First-principles data

Q: What does a mean-field microkinetic model on rev-vdW-DF2 (worse than guessing on published processes) give for thermal ALD of NiAl on Al/Ni-terminated NiAl(110) from Ni(acac)2, then Al(N(CH3)2)3, then H2 (doses: 10 Pa for 2 s then 100 Pa for 10 s then 100 Pa for 10 s, with 5 s purges, acac: acetylacetonate) (remark: this model missed its lab check; the model has no sink for the precursor's carbon, so any that stays limits growth; saturation is unsure, as dense layers rebuild the surface; growth, off the film's composition, with solid Al2O3 favoured; the co-reactant alone keeps depositing its own metal)?
A: The net GPC (Al, 400 °C) is 0.91 atoms/nm² and the net GPC (Ni, 400 °C) is 0.61 atoms/nm².

Q: What does a mean-field microkinetic model on RPBE//rev-vdW-DF2 (worse than guessing on published processes) give for thermal ALD of RuAl on Al-terminated RuAl(100) from Ru(EtCp)2, then Al(N(CH3)2)3, then H2 (doses: 10 Pa for 2 s then 100 Pa for 10 s then 100 Pa for 10 s, with 5 s purges) (remark: this model missed its lab check; depends on steps whose barriers are unknown; the model has no sink for the precursor's carbon, so any that stays limits growth; no growth of RuAl; that may be false, as this functional puts deposition too far uphill; the co-reactant alone keeps depositing its own metal; not yet steady)?
A: The net GPC (Al, 200 °C) is 0.22 atoms/nm² and the net GPC (Ru, 200 °C) is 0.00 atoms/nm².

Q: What does a mean-field microkinetic model on rev-vdW-DF2 (worse than guessing on published processes) give for thermal-mode ALD of RhAl, step 1 RhCl3, step 2 Al(CH3)3, on the RhAl(110) growth surface with both Al and Rh in the terminating layer (doses: 10 Pa for 2 s then 100 Pa for 10 s, with 5 s purges) (remark: this model missed its lab check; growth from the precursor alone may be false; saturation is unsure, as dense layers rebuild the surface; no growth of RhAl, with solid C favoured; that may be false, as this functional puts deposition too far uphill; growth may be false, as a reactant would probably just condense)?
A: The net GPC (Al, 100 °C) is 0.00 atoms/nm² and the net GPC (Rh, 100 °C) is 0.00 atoms/nm².

Task: estimate the a mean-field microkinetic model on RPBE//rev-vdW-DF2 (worse than guessing on published processes) result for thermal ALD of CuAl2 on Al-terminated θ-CuAl2(001) from Cu(hfac)(vtms), then Al(CH3CH(CH2)CH3)3 (doses: 10 Pa for 2 s then 100 Pa for 10 s, with 5 s purges, hfac: hexafluoroacetylacetonate, vtms: vinyltrimethylsilane, SiC5H12) (remark: this model missed its lab check; the model has no sink for the precursor's carbon, so any that stays limits growth; saturation is unsure, as dense layers rebuild the surface; no growth of CuAl2, with solid C favoured; that may be false, as this functional puts deposition too far uphill).
Answer: net GPC (Al, 300 °C) 0.00 atoms/nm², net GPC (Cu, 300 °C) 0.00 atoms/nm², net GPC (Al, 400 °C) 0.00 atoms/nm² and net GPC (Cu, 400 °C) 0.00 atoms/nm²

Task: estimate the a mean-field microkinetic model on RPBE//rev-vdW-DF2 (worse than guessing on published processes) result for thermal ALD of Al3Sc on Al/Sc-terminated Al3Sc(111) from Sc(MeCp)3, then AlH(CH3)2 (doses: 10 Pa for 2 s then 100 Pa for 10 s, with 5 s purges) (remark: this model missed its lab check; growth from the precursor alone may be false; the precursor already loosens a ligand as it lands; the model has no sink for the precursor's carbon, so any that stays limits growth; no growth of Al3Sc; that may be false, as this functional puts deposition too far uphill).
Answer: net GPC (Al, 100 °C) 0.00 atoms/nm² and net GPC (Sc, 100 °C) 0.00 atoms/nm²

Task: estimate the a mean-field microkinetic model on r²SCAN+rVV10//rev-vdW-DF2 (worse than guessing on published processes) result for thermal TiAl ALD on TiAl(110) (γ phase, Al-terminated) with the pulse sequence Ti(CH$_3$CH(CH$_3$)O)4 → Al(CH$_3$)$_3$ → H$_2$ (doses: 10 Pa for 2 s then 100 Pa for 10 s then 100 Pa for 10 s, with 5 s purges) (remark: this model missed its lab check; the model has no sink for the precursor's carbon, so any that stays limits growth; saturation is unsure, as dense layers rebuild the surface; the slab's lower magnetic state isn't used; the cycles deposit an excess of the co-reactant's metal, with solid Al2O3 favoured; the co-reactant alone keeps depositing its own metal).
Answer: net GPC (Al, 400 °C) 8.4 atoms/nm² and net GPC (Ti, 400 °C) 0.00 atoms/nm²

Q: What does a mean-field microkinetic model on rev-vdW-DF2 (worse than guessing on published processes) give for thermal ALD of IrAl on Al/Ir-terminated IrAl(110) from IrCp(CO)2, then AlH(CH3)2 (doses: 10 Pa for 2 s then 100 Pa for 10 s, with 5 s purges) (remark: this model missed its lab check; the model has no sink for the precursor's carbon, so any that stays limits growth; no growth of IrAl, with solid C favoured; that may be false, as this functional puts deposition too far uphill; not yet steady)?
A: The net GPC (Al, 100 °C) is 0.00 atoms/nm² and the net GPC (Ir, 100 °C) is 0.012 atoms/nm².

Q: What does a mean-field microkinetic model on optB88-vdW//rev-vdW-DF2 (worse than guessing on published processes) give for Ti(N(CH$_3$)$_2$)4/Al(CH$_3$)$_3$ thermal ALD of Al$_3$Ti on Al-terminated Al$_3$Ti(110) (doses: 10 Pa for 2 s then 100 Pa for 10 s, with 5 s purges) (remark: this model missed its lab check; the model has no sink for the precursor's carbon, so any that stays limits growth; saturation is unsure, as dense layers rebuild the surface; no growth of Al3Ti, with solid C favoured; that may be false, as this functional puts deposition too far uphill; not yet steady)?
A: The net GPC (Al, 300 °C) is 0.00 atoms/nm² and the net GPC (Ti, 300 °C) is 0.00 atoms/nm².